DFT results

According to r2SCAN+rVV10, F8SnV in #44 has a crystallographic density D_x of 3.79 g/cm³, a formation energy with respect to competing phases of 56 meV per atom and a cohesive energy of 4.40 eV atom⁻¹.
According to r2SCANh, CaN2Ti in #59 has a ΔE_f of -1.66 eV atom⁻¹.
According to DD-r2SCANH with spin-orbit coupling, I3SrTl in #161 has a calculated VBM–CBM gap of 4.71 eV.
At the r2SCAN+rVV10 level, KTl2Ag3S3 in P4/nmm shows a volume of 23.1 Å^3/atom.
At the PBE level, Al4IrSi2Sm in #123 shows a ΔE_f of -0.58 eV atom⁻¹.
At the PBE level, B2W3 in #127 shows a bulk modulus B_0 of 332 GPa.
According to r2SCAN, CuLi3Ni2Si2 in #115 has a magnetization M of 0.00 μB/atom.
At the HSE06 level, Cl3FPb2 in #132 shows a calculated smallest valence-to-conduction band separation at the same k-point of 4.17 eV, a crystallographic density D_x of 5.75 g/cm³ and a formation energy with respect to competing phases of 96 meV per atom.